With HSE06 with spin–orbit coupling, we obtain for Ge/Si0.46875Ge0.5Sn0.03125 on Ge(001) a CBM of Si0.46875Ge0.5Sn0.03125 relative to Ge of -0.249 eV, a VBM of Ge relative to Si0.46875Ge0.5Sn0.03125 of 0.252 eV, a calculated energy gap of Ge of 0.716 eV and a calculated energy gap of Si0.46875Ge0.5Sn0.03125 of 0.718 eV.